First-principles data

At the DFT (r2SCAN) level, an O atom (bonded to 1 In, 1 Ga and 1 Zn; 3.04 Å from the defect) at interstitial H (charge -1; as H on metal; nearest metals In at 1.8 Å, In at 2.9 Å, Zn at 3.3 Å, In at 3.4 Å and Zn at 3.5 Å) in low-density a-InGaZnO4 model with ρ = 5.24 g·cm⁻³ (remark: such values missed their lab check; a learned potential made the glass; usually not the lowest form at this charge) shows a C_Q (e²qQ/h) of ¹⁷O of 4.88 MHz and an EFG asymmetry parameter η of 0.23.
According to DFT (r2SCAN), an O atom (bonded to 2 In and 1 Ga; 3.62 Å from the defect) at interstitial H (charge -1; as H on metal; nearest metals In at 1.7 Å, Ga at 2.9 Å, In at 3.0 Å, In at 3.4 Å and In at 3.4 Å) in a-InGaZnO (In:Ga:Zn = 3:1:2) (remark: such values missed their lab check; a learned potential made the glass; usually not the lowest form at this charge) has a C_Q (e²qQ/h) of ¹⁷O of 4.54 MHz and an EFG asymmetry parameter η of 0.30.
According to r²SCAN with semicore states, an O atom (bonded to 2 In, 1 Ga and 1 Zn at 1.94 to 2.35 Å) in a-InGaZnO (In:Ga:Zn = 2:1:1) (no defects, quench #5) (remark: such values missed their lab check; a learned potential made the glass) has a C_Q (e²qQ/h) of ¹⁷O of -3.97 MHz.
According to HSE06 on r²SCAN geometries, an O atom (bonded to 2 In and 2 Zn at 1.94 to 2.37 Å) in a-InGaZnO (In:Ga:Zn = 5:1:3) (no defects, quench #4) (remark: such values missed their lab check; a learned potential made the glass) has a C_Q (e²qQ/h) of ¹⁷O of 2.48 MHz.
At the DFT (r2SCAN) level, an O atom (bonded to 1 In and 2 Ga; 2.51 Å from the defect) at interstitial H (charge -1; as H on metal; nearest metals In at 1.8 Å, Ga at 2.2 Å, Ga at 2.7 Å, Zn at 3.1 Å and In at 3.1 Å) in amorphous In-Ga-Zn oxide (In:Ga:Zn = 1:2:1) (remark: such values missed their lab check; a learned potential made the glass; usually not the lowest form at this charge) shows a C_Q (e²qQ/h) of ¹⁷O of 4.46 MHz and an EFG asymmetry parameter η of 0.86.